Calculated properties

DFT (r2SCAN) run on Na2Se2S [Cmc21] finished: mean electron effective mass = 0.40 m_e
DFT (PBE) run on HfNbN2 [P-6m2], (11-20) surface, 9.1 Å film finished: density of states within about 0.2 eV of the Fermi level = 0.501 states/eV per atom
DFT (PBEsol) run on ZrHf3O8 [Cmmm], (100) surface, 3.4 Å film finished: work function = 5.9 eV
PW91 run on ordered In0.5Ga0.5Sb (11-20) surface [P3m1, trigonal], slab thickness = 8.9 Å (remark: doubtful: it includes the strain energy of another functional's geometry) finished: surface energy = 0.3 J/m2
DFT (PBE) run on ZnSnO3 [C2/m], (100) surface, 18.9 Å film finished: ionization energy = 6.1 eV
PBE+U run on WTi3O8 [Cmmm, orthorhombic] (remark: doubtful) finished: density of states within about 0.4 eV of the Fermi level = 0.340 states/eV per atom, spin polarisation near the Fermi level = 51.60 %
DFT (PBEsol) run on CaAl2Si2 (11-20) surface [P-3m1, trigonal], slab thickness = 4.1 Å finished: ionization energy = 4.4 eV
hybrid DFT (HSE06) run on ScBiSb2Te6 [Cm, monoclinic], ultrathin sheet, 2L finished: theoretical smallest direct gap = 0.832 eV